Computed values

Ge2NCl, nanosheet by HSE06@PBE → electron affinity 3.8 eV
BiSb3S6, sheet, +2% uniaxial strain in its plane, at right angles to a shortest lattice vector, other dimensions held by LDA (remark: doubtful) → electron affinity 3.9 eV
cobalt chloride (CoCl2), nanosheet, ε_xx = +1.5%, other strain components zero, x ∥ shortest lattice vector by PW91 → electron affinity 6.1 eV
molybdenum diselenide (MoSe2), nanosheet by PBEsol → electron affinity 3.8 eV
hafnium diselenide (HfSe2), nanosheet by LDA → electron affinity 5.2 eV
InS, sheet, +1.5% biaxial strain in its plane by PBE → electron affinity 4.8 eV
gallium telluride (GaTe), nanosheet by HSE06 → electron affinity 3.5 eV
In3GaSe3S, sheet, -1.2% biaxial strain in its plane by PBE (remark: doubtful) → electron affinity 4.0 eV
Bi3InTe6, sheet by LDA (remark: doubtful) → electron affinity 5.1 eV
PtSeTe, nanosheet by PBEsol (remark: doubtful) → electron affinity 4.6 eV
Bi2Se3, sheet by PBE → electron affinity 5.1 eV
CdGeI6, nanosheet, biaxial in-plane strain ε = +0.8% by PBE → electron affinity 5.7 eV